Simulation summary

| Formula | Symmetry | Functional | Hole effective mass (harmonic mean over directions) [mₑ] |
|---|---|---|---|
| In2GaAl2N5 | No. 119 | r2SCAN | 0.407 |